Computed values

- ordered Cd0.75Zn0.25S (Cm, monoclinic): BLYP electron effective mass 0.14 mₑ